the gas-phase dissociative electron attachment e⁻ + InF2Cl → InF2⁻ + Cl by B2GP-PLYP-D3(BJ)//ωB97X-D3(BJ) (remark: not checked against measurements) → 0 K thermochemical threshold energy 0.33 eV
gaseous SiClI3, name: chlorotriiodosilane by ωB97X-D3(BJ) → Si–Cl distance 2.032 Å, silicon–iodine distance (centre to ligand) 2.395 Å, Cl–Si–I angle 109 °, θ_I-Si-I 110 °